| Compound | Space group | System | Functional | Remark | Result |
|---|---|---|---|---|---|
| PtInAgO$_{4}$ | Imma | nickel replacing silver (Ni$_\text{Ag}$), 1-in-4 replacement | r2SCAN-L | doubtful: the moment doesn't fit the electron count, so bands are partly filled on this k-mesh | net spin moment of the cell 1.497 μB; largest spin moment on one atom 1.408 μB |
| B2 neptunium monoarsenide | - | - | PBEsol | - | lattice constant a 3.433 Å; density 12.80 g/cm³; mean distance to the nearest neighbour 2.973 Å; shortest distance between two atoms 2.973 Å |
| Ni$_{2}$ScGe$_{3}$ | I4/mmm | (101) face, t$_{film}$ = 7.7 Å | PBEsol | - | surface energy 1.59 J/m² |
| Hf3PtS8 | P2/m | - | r2SCAN | - | mean electron effective mass 0.71 electron masses |
| C14 Laves phase ScTc2 | P63/mmc | (10-10) surface, 13.5 Å film | GAM | - | density of states within about 0.2 eV of the Fermi level 1.027 states/eV per atom |
| Ga$_{3}$In$_{2}$Mg$_{3}$ | C2/m | - | WC | - | computed band gap 0.00 eV |
| HgCdMgS$_{3}$ | Imm2 | (010) face, t$_{film}$ = 4.1 Å | r2SCAN+rVV10+SOC | doubtful: it includes the strain energy of another functional's geometry | surface energy 0.48 J/m² |
| AuPdV$_{2}$S$_{4}$ | P-3m1 | - | PBEsol+DMFT | - | largest lasting moment of a d shell in the paramagnet 0.216 μB; largest instantaneous moment of a d shell 1.815 μB |
| GaAuZr | Pnma | zinc replacing gallium (Zn$_\text{Ga}$), 1-in-8 replacement | MACE-MPA-0+D3(BJ) (machine-learned potential) | doubtful: the cells may differ in a second way, such as a distortion that only some of them made, so their differences needn't come from the stated change | substitution energy 0.21 eV |
| PbCaLi$_{2}$Cl$_{6}$ | R3 | neutral antisite lead on the lithium sublattice (Pb$_\text{Li}$) (site 2 of 2), vs. pure elements, 30 atoms/cell | r2SCAN | - | formation energy 3.55 eV |
| InMgSr$_{3}$ | Cmcm | (001) face, t$_{film}$ = 11.5 Å | r2SCAN+SOC | - | density of states within about 0.2 eV of the Fermi level 0.661 states/eV per atom |
| Al$_{2}$ZnNiIr$_{2}$Zr$_{3}$ | Cm | hafnium replacing zirconium (Hf$_\text{Zr}$) (site 1 of 2), 1-in-9 replacement | r2SCAN+SOC | - | density of states within about 0.4 eV of the Fermi level 0.535 states/eV per atom |
| SnTi$_{4}$SiN$_{2}$ | P-6m2 | neutral antisite tin on the titanium sublattice (Sn$_\text{Ti}$) (site 2 of 2), vs. pure elements, 32 atoms/cell | PET-OMat-S (machine-learned potential) | - | formation energy 5.04 eV |
| Zr5Ir3 | P63/mcm | Ni substituting for Ir, 1 in 12 | r2SCAN | - | density of states within about 0.4 eV of the Fermi level 0.844 states/eV per atom |
| ZnCd$_{2}$SeTe$_{2}$ | P3m1 | iodine replacing tellurium (I$_\text{Te}$) (site 3 of 4), 1-in-16 replacement | PET-OMat-S (machine-learned potential) | - | substitution energy 0.07 eV |
| ZnPdLa$_{3}$ | C2/m | (110) face, t$_{film}$ = 10.4 Å | r2SCAN | - | density of states within about 0.2 eV of the Fermi level 0.870 states/eV per atom |